Simulation summary

Formula & Case & Method & Remark & Barrier for the forward reaction [eV] & Activation energy of the reverse reaction [eV] & Energy difference between final and initial states, E_f − E_i [eV] \\
\hline
near-interfacial O vacancy in the am-Al2O3/SnO(001) heterostructure & 2.7 Å into the SnO from interface 1, total charge 0, reaction: the O vacancy + H2 → 2 H on its cations & HSE06+D3(BJ) & one path at one site in one model; not checked against measurements & 1.13 & 0.94 & 0.19 \\